Computed values

Formula  Symmetry  Case  Functional  Result
barium strontium platinum chloride (BaSrPtCl)  P21/m  -  DFT (r2SCAN)  formation energy -1.56 eV/atom
lithium silver chloride (Li4AgCl5)  R3m  +2% uniaxial deformation along [1-100]  HSE12s  theoretical smallest direct gap 4.402 eV